Calculated properties

compound	space group	method	remark	result
ordered Zr0.25Hf0.75O2	Cmmm	HSE06@PBE	-	calculated minimum direct band gap 5.698 eV
FeRu	Fd-3m	optB88-vdW	not the ground state	average DOS within approximately ±0.2 eV of the Fermi level 1.235 states/eV per atom; DOS spin polarization near EF 11.95 %; maximum spin magnetic moment on a single atom 2.034 μB